Calculated properties

A (10-10)-oriented surface of IrZrAs in P-62m, No. 189 (11.4 Å film) was studied in DFT (r2SCAN) (remark: doubtful: it includes the strain energy of another functional's geometry), where its surface formation energy equals 1.72 J/m2. A (100)-oriented surface of In3SbTe2 in Immm, No. 71 (6.5 Å film) was studied in hybrid DFT (HSE06) (remark: doubtful: it includes the strain energy of another functional's geometry), where its surface formation energy equals 0.42 J/m2.